Computed values

ωB97X-D3(BJ) run on gaseous SiH2FBr⁻, doublet, anion of: bromofluorosilane finished: Hirshfeld spin density on F = 0.09, Hirshfeld spin density on Br = 0.18
ωB97X-D3(BJ) run on gaseous GeHFCl, name: chlorofluorogermyl radical finished: Hirshfeld spin density on F = 0.07, Hirshfeld spin density on Cl = 0.12